Simulation summary

At the PBEsol level, the band of the O-H stretch of OH bonded to Hf and Si (one mode per cell) at the reacting site before the step Hf-O-H* + Hf(NMe2)4 → Hf-O-Hf(NMe2)3* + HNMe2 (earlier: HfCl4 binds at O-H and loses Cl as HCl, then H2O replaces the grafted group's Cl with OH, releasing HCl (three times)) on (101)-oriented alpha-cristobalite SiO₂ with 4.9 Q3 Si-OH surface sites per nm² (1.6 nm² cell) (remark: not checked against measurements; rough, from few k-points) shows an in-plane IR intensity per cell (x + y) of 170 km/mol.
According to r2SCAN+rVV10, the band of the bend of SiH bonded to three Si (2 modes per cell) at the reacting site before the step N-H* + SiMe3(NMe2) → N-SiMe3* + HNMe2 on NH₂/H-terminated Si(100)-(2×1) (one of each per dimer, all NH₂ on the same side of the dimer row) (1.2 nm² cell) (remark: not checked against measurements) has an infrared intensity per cell for polarization perpendicular to the surface of 0.4 km/mol.
At the PBEsol level, the band of the antisymmetric deformation of CH3 bonded to Sn (6 modes per cell) at the reacting site before the step O-SnMe3* + H2O → O-SnMe2(OH)* + CH4 (earlier: SnMe4 binds at O-H and loses Me as CH4) on amorphous InGaZnO₄ with 6.9 OH/nm² (1.2 nm² cell) (remark: not checked against measurements; one small patch, and a learned potential made the glass; rough, from few k-points) shows an in-plane IR intensity per cell (x + y) of 21 km/mol.
At the r2SCAN+rVV10 level, the band of the symmetric Si-C stretch of CH3 bonded to Si (one mode per cell) at the reacting site after the step SiMe3Cl → SiMe3* + Cl* on bare monoclinic HfO₂ (1̄11) slab (1.3 nm² cell) (remark: not checked against measurements; the product may have lower forms) shows an infrared intensity per cell for polarization perpendicular to the surface of 0.3 km/mol.
At the PBEsol level, the band of the antisymmetric N-H stretch of NH2 bonded to Hf (one mode per cell) at the reacting site before the step N-Hf(NH2)(NEtMe)2* + NH3 → N-Hf(NH2)2(NEtMe)* + HNEtMe (earlier: Hf(NEtMe)4 binds at N-H and loses NEtMe as HNEtMe, then NH3 replaces the grafted group's NEtMe with NH2, releasing HNEtMe) on β-Si₃N₄(0001) with NH₂ and NH coverages of 6.0 and 6.0 nm⁻² (1.5 nm² cell) (remark: not checked against measurements; rough, from few k-points) shows an in-plane IR intensity per cell (x + y) of 0.6 km/mol.
At the r2SCAN+rVV10 level, the band of the Mo-N stretch of N bonded to two C and two Mo (mixed with the skeletal bend at N bonded to two C and two Mo; one mode per cell) at the reacting site after the step NMe2* → MeN=CH2* + H* (earlier: NMe2 is adsorbed alone) on bare Mo(110) (1.1 nm² cell) (remark: not checked against measurements; the product may have lower forms) shows an infrared intensity per cell for polarization perpendicular to the surface of 0.1 km/mol.
According to rev-vdW-DF2, the band of the skeletal bend at C bonded to O and Ru (mixed with the skeletal bend at Ru bonded to C and 9 Ru; 2 modes per cell) at the reacting site before the step W(CO)5* → W(CO)4* + CO* (earlier: W(CO)6 dissociates at its bond to CO) on bare Ru(0001) (1.0 nm² cell) (remark: not checked against measurements) has an infrared intensity per cell for polarization perpendicular to the surface of 0.1 km/mol.
At the rev-vdW-DF2 level, the band of the rock of CH3 bonded to N (the 2nd highest in wavenumber of 3 such; 3 modes per cell) at the reacting site after the step O-H* + Hf(NMe2)4 → O-Hf(NMe2)3* + HNMe2 on AlN(10-10), with one OH on each top Al and one H on each top N (0.9 nm² cell) (remark: not checked against measurements; the product may have lower forms) shows an infrared intensity per cell for polarization perpendicular to the surface of 3.0 km/mol.